First-principles data

At the SG4 level, Zr2MoC2 (P4/mbm, tetragonal) shows a density of states within about 0.2 eV of the Fermi level of 0.274 states/eV per atom.